DFT results

Compound  Space group  Method  Unscreened intraband plasma energy [eV]  Minimum Drude plasma frequency over polarization directions [eV]  Lowest plasmon excitation energy [eV]  Solar-weighted absorptance of an optically thick sample [%]  Light transmittance τ_v of a 10 nm layer [%]  Hyperbolic bandwidth [eV]
V3Ru3Si2  R3m, No. 160  DFT (r2SCAN)  1.98  1.90  20.91  44  12  0.00